First-principles data

* Ca4NiO5 in R-3m: r2SCAN+U computed least direct gap 3.57 eV